DFT results

With TASK, we obtain for a Si vacancy near the interface of SiO2 on relaxed Si0.25Ge0.75(001) (2.4 Å into the Si0.25Ge0.75 from interface 1, at a site bonded to 2 Ge + 2 Si) (remark: one site in one model; includes a wider rearrangement of the stack; not converged with the cell's size; the same calculation in HSE06 missed its lab check) a transition level above valence band of Si0.25Ge0.75 (-1/-2) of 0.45 eV.